chlorine-terminated Si(001)-2×1 surface with SB steps in the rebonded configuration, reaction SiH4(g) + Cl* → H* + SiH3Cl(g) (exchange with a surface group; the two bonds swap partners) at a surface Si atom that is rebonded to a step, 4.73 nm² surface cell by rev-vdW-DF2//r2SCAN+rVV10 (remark: not checked against measurements) => adsorption energy before reaction, E(adsorbed) − E(separated) -0.24 eV, E(separated products) − E(separated reactants) 0.02 eV, reaction energy ΔE, separated reactants → adsorbed products (before desorption) -0.02 eV, desorption energy of the volatile product 0.04 eV
low-cristobalite SiO₂(101) with 4.9 single silanol groups per square nanometre, reaction O-H* + SiMe3(NEt2) → O-SiMe3* + HNEt2 (first ligand exchange), 1.63 nm² surface cell by rev-vdW-DF2//r2SCAN+rVV10 (remark: not checked against measurements) => adsorption energy before reaction, E(adsorbed) − E(separated) -0.94 eV, E(separated products) − E(separated reactants) -0.97 eV, reaction energy ΔE, separated reactants → adsorbed products (before desorption) -1.32 eV, desorption energy of the volatile product 0.35 eV